Computed values

BaSr₂S₃ (I4/mmm); DFT-HSE06; theoretical bandgap 3.29 eV
CuI with Zn impurities at 10^15 cm⁻³, grown at 200 °C under conditions corresponding to 0.85 on a scale from anion-poor (0) to anion-rich (1); HSE (33% exact exchange) defect energies with mass action; log10 p (cm^-3) 20.24
GaSb with 20% GaAs, doped with 10^15.3 cm⁻³ Zn, grown at 550 °C with anion share 0.42; r²SCAN (remark: in holes, at the solubility limit); log10 doping limit (cm⁻³) 20.55
2H-copper scandium oxide, O self-interstitial; DFT-PBEsol; binding energy of a single interstitial O atom 0.35 eV; excess volume of the cell with one added O atom over the pristine cell 0.2 Å3; change in total magnetic moment of the cell on adding one O atom 2 μ_B; magnitude of the relaxation volume of a single O interstitial 0.2 Å3